{"formula": "bare Ru(0001) slab", "case": "reaction Rh(acac)3 → Rh(acac)2* + acac* (Rh(acac)3 = tris(acetylacetonato)rhodium) at a full inhibitor layer of aniline (bound by aniline → C6H6N* + ½ H2; 1.9 per nm²), slab cell with a surface area of 1.57 nm²", "xc": "r²SCAN+rVV10", "reacting Rh-O distance at the transition state (shorter of two) [Å]": 2.55, "longer reacting Rh-O distance at the transition state [Å]": 3.09, "r‡(Rh–Ru) for the reacting atoms [Å]": 2.41, "r‡(O–Ru) for the reacting atoms [Å]": 2.25}